crystal & space group & theory & computed excess of a free layer's least direct gap over its band gap [eV] & depth of a free layer's highest filled level below the vacuum's [eV] & step in the vacuum level across a free layer [eV] & computed excess of a free layer's band gap over the crystal's [eV] & net moment of a free layer [μB per nm²] \\
\hline
monoclinic NbS2ICl & #8 & r2SCAN+rVV10 & 0.14 & 5.72 & 0.29 & 0.19 & 0 \\